PET-OMat-S (machine-learned potential) predicts that Ga<sub>6</sub>Ag<sub>8</sub>InCdSr<sub>4</sub> [I-42m] has a bulk modulus of 48 GPa.

DFT-PBEsol gives Hf5TaC6 [C2/m] a bulk modulus of 265 GPa.

DFT-PBEsol predicts that Ga<sub>3</sub>Zn<sub>7</sub> [P-1] has a bulk modulus of 74 GPa.

PET-OMat-S (machine-learned potential) gives AuPd<sub>5</sub> [C2/m] a bulk modulus of 159 GPa.